gaseous ZrPhCl3⁺, doublet, cation of: trichloro(phenyl)zirconium | ωB97X-D3(BJ) | zero-point energy correction 2.540 eV
cubic InP (space group No. 216), B at an interstitial site (B_i) | HSE | B–P nearest-neighbour bond length for charge +3 1.94 Å | B–P nearest-neighbour bond length for charge +1 1.73 Å | B–P nearest-neighbour bond length for charge 0 1.78 Å
Ru (0001), bare, tricarbonyl(1,3-cyclohexadiene)ruthenium adsorbed on a full inhibitor layer of trimethoxy(propyl)silane (bound by Si(nPr)(OMe)3 → SiC6H15O3* + ½ H2; 1.9 per nm²), 1.57 nm² supercell | r2SCAN+rVV10 (remark: not checked against measurements; it binds more strongly between the inhibitors) | molecular ΔE_ads (negative for binding) -0.71 eV
gas-phase reaction HN(CH3)2 + cyclo[NHSiH2NHSiH2] → CH3N(CH3)SiH2NHSiH2NH2, second reactant: a molecular model of a silazane ring of two Si; surface modeled: silicon nitride | r2SCAN-D4//ωB97X-D3(BJ) (remark: not checked against measurements; a structure keeps a stray imaginary mode) | enthalpic barrier at 298 K from infinitely separated reactants along the singlet reaction path 21.2 kJ mol⁻¹
C54 TiSi2 (space group No. 70), vacancy-mediated Al diffusion on the Ti sublattice, path: the lowest for long-range travel within one plane | r²SCAN (remark: not checked against measurements) | E_mig 4.05 eV
gaseous BI2⁻, singlet, anion of: boron diiodide | ωB97X-D3(BJ) | zero-point energy correction 0.055 eV
tetragonal (P42/nmc) HfO2 with Zr on 25% of the cation sites, the dopants occupying adjacent cation planes in turn, normal to the c axis of the polar phase, Hf24Zr8O64 periodic cell, no epitaxial constraint, relaxed lattice | GGA-PBEsol (remark: the same calculation in r2SCAN+rVV10 missed its lab check; functionals disagree widely) | mean strain-clamped static permittivity, electronic plus ionic 73.1 | ε_min^S (static, smallest principal value) 18.4 | intermediate principal static κ at fixed strain 97.9 | maximum principal static dielectric constant, strain-clamped 103.1
Pca2_1 ZrO2 (001) slab in vacuum (8 cation layers), polar axis [001], adsorbed species: OH⁻ (positive face) and H⁺ (negative face), 1 each per 27 Å² | r2SCAN on r2SCAN+rVV10 geometries (remark: not checked against measurements; rough, as the bare film leaves this phase) | reaction energy relative to the bare film per pair of charges added to the surfaces, with uptake of H2O (negative if favorable) -0.908 eV